Simulation summary

Compound & Space group & System & Theory & Remark & Result \\
\hline
C₄N₅Se₃ & P1̄, #2 & (001) biaxial strain, ε = +1% & r²SCAN+rVV10 & doubtful: the average over energy may be far from the value at the Fermi level itself, and can even change the other way & near-Fermi-level density of states (DOS, window half-width ≈ 0.4 eV) 0.185 states/eV per atom \\
GaAl₃N₂P₂ & P3m1, #156 & - & MACE-MPA-0 (machine-learned potential) & without LO-TO splitting & highest Γ-point phonon frequency 651 1/cm \\
TiCo₅ & F4̄3m, #216 & same cell size and shape as HfCo₅ & r2SCAN meta-GGA & doubtful & C44 91.49 GPa; max. atomic spin moment m_s 1.960 μ_B; Poisson's ratio (Hill) 0.303; longitudinal wave velocity of the polycrystalline aggregate 5.401 km s⁻¹; speed of sound (shear waves, polycrystal) 2.869 km s⁻¹; θ_D^el 411.5 K \\
Fe₃GeO₄ & I4̄2m, #121 & - & r2SCAN meta-GGA & not the ground state & unit cell dimension a 4.619 Å; c lattice constant 9.583 Å; mass density 4.941 g/cm3; average distance from each atom to its closest neighbor 1.993 Å; distance from oxygen to the closest atom in its first coordination shell 1.952 Å; largest O–ligand distance in the first coordination shell 2.260 Å \\
Co₂NiPt₂ & R3m, #160 & same cell size and shape as Co₂NiAl₂ & r2SCAN meta-GGA & - & theoretical VBM–CBM gap 0.00 eV \\
Zr₄VGe₃ & I4/mcm, #140 & - & vdW-DF3-opt1 & - & enthalpy of formation -0.76 eV atom⁻¹ \\
Hf₂Co₃Ga & R3̄m, #166 & - & optB86b-vdW & - & near-Fermi-level density of states (DOS, window half-width ≈ 0.2 eV) 0.806 states/eV per atom \\
U₂Hf & P6/mmm, #191 & - & LAK & - & near-Fermi-level density of states (DOS, window half-width ≈ 0.2 eV) 1.692 states/eV per atom; average band velocity magnitude at E_F 2.051 10⁵ m/s \\